First-principles data

AlCoNbNi (P4$_{2}$/mmc, #131); PBEsol; ρ$_{calc}$: 7.658 g/cm^3; average nearest-neighbor distance: 2.557 angstrom
Ag$_{2}$BaSnZn (Imm2, #44); r²SCAN+SOC; computed bandgap energy: 0.00 eV
AlAs$_{3}$Ga$_{3}$P (Pmm2, #25), uniaxial strain ∥ [100]: -1.5%; HSE06; average volume per atom: 22.0 A^3/atom
Zn2Cd2S2SeTe (Fmm2); r2SCAN; average volume per atom: 25.3 A^3/atom